Within r2SCAN+SOC, conduction-band electrons in NASICON-type LTP (remark: The electrons are so heavy that they may hop rather than move in bands, which the calculation assumes) is found to have a maximum PF/τ at 300 K of 4.3 ×10¹⁰ W/(m K² s), a maximum PF/τ at 600 K of 5.6 ×10¹⁰ W/(m K² s) and a maximum PF/τ at 900 K of 6.5 ×10¹⁰ W/(m K² s). Within r2SCAN+SOC, electrons in RbAlF4 (P4/mbm) is found to have a maximum PF/τ at 300 K of 3.0 ×10¹⁰ W/(m K² s), a maximum PF/τ at 600 K of 8.3 ×10¹⁰ W/(m K² s) and a maximum PF/τ at 900 K of 15 ×10¹⁰ W/(m K² s). Conduction-band electrons in ZnBeSe2 (Cm) was studied in r2SCAN+SOC, where its maximum PF/τ at 300 K equals 10 ×10¹⁰ W/(m K² s), its maximum PF/τ at 600 K equals 30 ×10¹⁰ W/(m K² s) and its maximum PF/τ at 900 K equals 58 ×10¹⁰ W/(m K² s). P-type carriers in LaY2ScSe6 (R3) was studied in HSE06+SOC, where its maximum PF/τ at 300 K equals 5.5 ×10¹⁰ W/(m K² s), its maximum PF/τ at 600 K equals 16 ×10¹⁰ W/(m K² s) and its maximum PF/τ at 900 K equals 24 ×10¹⁰ W/(m K² s). Within r2SCAN+SOC, electrons in LuBiO4 (P21/c) is found to have a maximum PF/τ at 300 K of 2.3 ×10¹⁰ W/(m K² s), a maximum PF/τ at 600 K of 6.1 ×10¹⁰ W/(m K² s) and a maximum PF/τ at 900 K of 10 ×10¹⁰ W/(m K² s). Within HSE06+SOC, p-type carriers in ordered CuGaTe1.5Se0.5 (C2) is found to have a maximum PF/τ at 300 K of 5.2 ×10¹⁰ W/(m K² s), a maximum PF/τ at 600 K of 18 ×10¹⁰ W/(m K² s) and a maximum PF/τ at 900 K of 38 ×10¹⁰ W/(m K² s). Within r2SCAN+SOC, p-type carriers in Zn2PtO4 (P4322) (remark: The holes are so heavy that they may hop rather than move in bands, which the calculation assumes) is found to have a maximum PF/τ at 300 K of 5.5 ×10¹⁰ W/(m K² s), a maximum PF/τ at 600 K of 8.0 ×10¹⁰ W/(m K² s) and a maximum PF/τ at 900 K of 8.3 ×10¹⁰ W/(m K² s). Within HSE06+SOC, conduction-band electrons in GaBF4 (Pnma) is found to have a maximum power factor per unit relaxation time (PF/τ) for Seebeck magnitudes ≥ 100 μV/K at 300 K of 7.7 ×10¹⁰ W/(m K² s). Electrons in Zn4SeS3 (P-43m) was studied in r2SCAN+SOC, where its maximum PF/τ at 300 K equals 1.7 ×10¹⁰ W/(m K² s), its maximum PF/τ at 600 K equals 4.7 ×10¹⁰ W/(m K² s) and its maximum PF/τ at 900 K equals 8.4 ×10¹⁰ W/(m K² s). Within r2SCAN+SOC, p-type carriers in ordered MgTe0.8S0.2 (I-4m2) is found to have a maximum power factor per unit relaxation time (PF/τ) for Seebeck magnitudes ≥ 100 μV/K at 300 K of 6.1 ×10¹⁰ W/(m K² s). Conduction-band electrons in Pt2GeO6 (C2/m) was studied in HSE06+SOC, where its maximum power factor per unit relaxation time (PF/τ) for Seebeck magnitudes ≥ 100 μV/K at 300 K equals 4.7 ×10¹⁰ W/(m K² s). Conduction-band electrons in C2A (Ca2Al2O5) (Fmmm) was studied in HSE06+SOC, where its maximum PF/τ at 300 K equals 2.8 ×10¹⁰ W/(m K² s), its maximum PF/τ at 600 K equals 7.7 ×10¹⁰ W/(m K² s) and its maximum PF/τ at 900 K equals 14 ×10¹⁰ W/(m K² s). Within HSE06+SOC, conduction-band electrons in Tl3ScF6 (Fm-3m) is found to have a maximum PF/τ at 300 K of 18 ×10¹⁰ W/(m K² s), a maximum PF/τ at 600 K of 34 ×10¹⁰ W/(m K² s) and a maximum PF/τ at 900 K of 40 ×10¹⁰ W/(m K² s). Conduction-band electrons in Al5P3S3 (Pmm2) was studied in r2SCAN+SOC, where its maximum power factor per unit relaxation time (PF/τ) for Seebeck magnitudes ≥ 100 μV/K at 300 K equals 7.1 ×10¹⁰ W/(m K² s). Within r2SCAN+SOC, conduction-band electrons in Ba2As6O11 (P1) is found to have a maximum PF/τ at 300 K of 8.8 ×10¹⁰ W/(m K² s), a maximum PF/τ at 600 K of 11 ×10¹⁰ W/(m K² s) and a maximum PF/τ at 900 K of 11 ×10¹⁰ W/(m K² s). Within HSE06+SOC, holes in SnP3O9 (P312) (remark: The holes are so heavy that they may hop rather than move in bands, which the calculation assumes) is found to have a maximum PF/τ at 300 K of 0.65 ×10¹⁰ W/(m K² s), a maximum PF/τ at 600 K of 0.33 ×10¹⁰ W/(m K² s) and a maximum PF/τ at 900 K of 0.22 ×10¹⁰ W/(m K² s).